DFT results

* zinc blende Si$_{0.5}$Ge$_{0.5}$, F$_{\mathrm{i}}$–P$_{\mathrm{Si}}$ complex, an ordered alloy, charge 0, atom: F with 1 Si at 1.84 Å, part of the defect: r2SCAN ΔSCF (remark: such values missed their lab check, which had only other elements; one k-point can split like atoms by about 0.3 eV) F 1s binding energy minus that of interstitial fluorine in charge state -1 0.33 eV, F 1s initial-state CLS vs. F_i (q = -1) 0.31 eV, F 1s XPS shift due to final-state effects (referenced to interstitial fluorine in the -1 charge state) 0.02 eV
* cleavage of the Si–O bond by aqueous HF$_2$⁻ in the SiF$_3$-OSi(OH)$_2$F cluster model of SiO$_2$, 3 further explicit waters, etchant at 1 mol/L, associative path: PBE0-D3(BJ)/SMD//B3LYP-D4 (remark: this method missed its lab check; the change with temperature is unreliable) lg(k/s⁻¹) per bond from Eyring theory at 80 °C and c(etchant) = 1 mol/L 8.4
* a shorted capacitor of wurtzite AlN (0001) between Ti-ended TiN(111) electrodes, 12 cation planes thick, rock-salt TiN strained to fit the film, abrupt single-domain model: PBEsol on r2SCAN+rVV10 geometries (remark: the same calculation in HSE06 missed its lab check; sensitive to spin) E$_C$ − E$_F$ at the interface that the polarisation points away from 1.81 eV, n-type SBH (polarization into the interface) 2.08 eV, hole SBH at the interface on the tail side of the polarization vector 2.42 eV, hole injection barrier at the electrode to which the polarization points 2.15 eV
* single Ni atom on freestanding 1T-SnS$_2$ monolayer with one S vacancy in the top S layer, where it lands from below: r2SCAN+rVV10 (remark: this method missed its lab check) atom height above the monolayer mid-plane -1.82 Å
* cleavage of the Si–O bond by aqueous HF$_2$⁻ in the Si(OH)F$_2$-OSiH$_3$ cluster model of SiO$_2$, 1 further explicit water, etchant at 1 mol/L, associative path: ωB97M-V/SMD//B3LYP-D4 (remark: this method missed its lab check; the change with temperature is unreliable; with so few waters the separated reactants lie too high, so the etchant seems too reactive) Gibbs free energy barrier at 80 °C (largest rise from the reactants or any preceding minimum) 40.3 kJ/mol, lg(k/s⁻¹) per bond from Eyring theory at 80 °C and c(etchant) = 1 mol/L 6.9
* RuTi in Pm-3m, vacancy-assisted Co migration, on Ti's site, paired with a vacancy of Ti: RPBE on r2SCAN geometries (remark: not checked against measurements; an upper bound; activation energies built on it missed their lab check) migration barrier in all three dimensions 2.53 eV, E$_{saddle}$,max (solute hops) − E$_{min}$ (solute–vacancy pair) 2.16 eV
* the reaction Ti(N(CH3)2)3Cp(g) + 1/2 [AlCl3]2(g) + 7/2 H2(g) → TiAl(s) + CpH(g) + 3 HN(CH3)2(g) + 3 HCl(g): r2SCAN+rVV10//rev-vdW-DF2 (remark: this method missed its lab check, putting depositions too far uphill) electronic reaction energy ΔE$_r$ 5.36 eV, free energy change of the reaction at 200 °C, 1 bar of each gas 3.90 eV, free energy change of the reaction at 300 °C, 1 bar of each gas 3.54 eV, free energy change of the reaction at 400 °C, 1 bar of each gas 3.19 eV
* reaction 1/2 [Cu(iPr-amd)]2(g) + 25/6 [AlH(CH3)2]2(g) → CuAl2(s) + 1/3 Al(iPr-amd)(CH3)2(g) + 2/3 AlH2(iPr-amd)(g) + 16/3 Al(CH3)3(g) + 7/2 H2(g), iPr-amd: N,N'-diisopropylacetamidinate: RPBE//rev-vdW-DF2 (remark: this method missed its lab check, putting depositions too far uphill) electronic reaction energy ΔE$_r$ 0.36 eV, free energy change of the reaction at 200 °C, 1 bar of each gas -3.62 eV, free energy change of the reaction at 300 °C, 1 bar of each gas -4.38 eV, free energy change of the reaction at 400 °C, 1 bar of each gas -5.14 eV
* Pt(MeCp)Me3 adsorbed on β-Si3N4(0001) with 6.0 NH2 and 6.0 NH per nm², coverage 0.67 per nm², intact: r2SCAN+rVV10 net Bader charge of the adsorbate -0.01 e, change in vacuum level on adsorption 0.08 eV
* dissociative attachment of a free electron to GeHF$_2$ (gas phase, products GeHF⁻ and F): ωB97M-V//ωB97X-D3(BJ) (remark: not checked against measurements) 0 K thermochemical threshold energy 2.87 eV
* L12 Al3Sc in Pm-3m, Mo on Al's site: PBEsol (remark: not checked against measurements) algebraically smallest eigenvalue of P$_{ij}$, the elastic dipole tensor (positive if the crystal expands) -0.2 eV, middle principal value of the elastic dipole tensor P$_{ij}$ (positive = expands the crystal) -0.2 eV, largest principal value of the elastic dipole tensor (positive for lattice expansion) 4.0 eV
* a single Rh adatom on Rh(111) with Cr in a quarter of its top layer: RPBE (remark: the same calculation in r2SCAN+rVV10 missed its lab check on metal adatoms; the program warned about an electronic state; the added element's arrangement is assumed) ΔE$_{ads}$ from the free atom (negative = exothermic) -4.110 eV